DFT results

SrPtO3 in Imma, -2% biaxial strain in the (100) plane by HSE06 hybrid DFT → longest Pt–neighbour distance in the first coordination sphere 2.017 Å, ε_⊥ (normal to the (100) plane) 1.762 %
Sc2InGaO6 in P-3m1, no. 164, -1% uniaxial deformation along [0001] by MACE-MPA-0 (machine-learned potential) → volume per atom 12.5 Å^3/atom
GaAlInB2N5 in Cm, no. 8 by rMGGAC → electron effective mass m* 0.38 m_e
γ-Mg2GeO4, (001) biaxial strain, ε = -1% by DD-r²SCANH → computed direct band gap 7.174 eV [lab value: Mg2GeO4 (spinel, Fd-3m): optical gap 5.1 eV (film, spectroscopic ellipsometry)]
CsRbCd2As2 in P4mm, no. 99 by HSE06 hybrid DFT → computed direct band gap 0.936 eV
La2PdPtIn2Ga4 in C222, no. 21 by HSE06 hybrid DFT → near-Fermi-level density of states (DOS, window half-width ≈ 0.4 eV) 0.376 states/eV per atom, G_H 43.42 GPa, VRH Young's modulus 112.3 GPa, highest Γ-point phonon frequency of the simulation cell 239.1 1/cm, mixing enthalpy with respect to I-4m2 LaPdInGa2 and I-4m2 LaPtInGa2 -0.993 meV atom⁻¹, polycrystalline Poisson's ratio ν (Hill average) 0.293
Ir2MnGa in P4/mmm, no. 123 by DFT (PBEsol) → volume per atom 13.6 Å^3/atom
La3PAs2 in Immm, no. 71 by r2SCAN meta-GGA → ΔE_f -1.84 eV per atom
Sr2PtZnN in P4/mmm, no. 123 by DFT (PBEsol) → single-crystal elastic constant C33 261.4 GPa, single-crystal elastic constant C44 28.86 GPa, orientationally averaged unscreened plasma frequency 5.154 eV, ħω_p,ab 4.122 eV, ω_p ∥ c 6.762 eV, ρ × λ (directional average) 11.82 10⁻¹⁶ Ω m²
BaRu2S4O2 in C2 by MACE-MPA-0 (machine-learned potential) (remark: doubtful: it relaxed to a cell whose proportions differ from the given one's by over 8%) → G_H 7.81 GPa, VRH Young's modulus 21.65 GPa, polycrystalline Poisson's ratio ν (Hill average) 0.386, polycrystalline longitudinal sound velocity 3.069 km/s, transverse acoustic velocity v_T in polycrystalline form 1.325 km/s, Debye temperature Θ_D from the average sound velocity 162.3 K
Ta2Nb3VAsP5 in Cm, no. 8 by HSE06 hybrid DFT → near-Fermi-level density of states (DOS, window half-width ≈ 0.4 eV) 0.186 states/eV per atom
Hf4CB3 in P4/mmm by MACE-MPA-0 (machine-learned potential) → bulk modulus 195 GPa